First-principles data

Q: What does LAK with a full core hole on r²SCAN geometries give for an O atom (of a hydroxyl; neighbours Ga at 1.86 Å (which has 4 O), Ga at 1.95 Å (5 O); H at 1.009 Å; 1.01 Å from the defect) at interstitial H (charge +1; as a hydroxyl; nearest metals Ga at 2.4 Å, Ga at 2.4 Å, Ga at 2.6 Å, Ga at 2.7 Å and Ga at 3.4 Å) in Ga2O3 in the amorphous phase (1 eV broadening, energy scale calibrated to ZnO's measured peak) (remark: such values missed their lab check; a learned potential made the glass)?
A: The onset energy of the oxygen K-edge NEXAFS spectrum at the 0.25 Mb level is 533.93 eV, the spectral centroid E_c of the oxygen K-edge absorption in the range 528 to 548 eV is 539.59 eV, the E_peak (O K-edge XAS, peak 1 of 4) is 537.6 eV, the energy of the 2nd of 4 peaks in the O K-edge XANES is 539.1 eV, the energy position of peak 3 of 4 in the O K-edge absorption spectrum is 542.2 eV and the oxygen K-edge absorption peak energy (4th of 4 peaks) is 545.4 eV.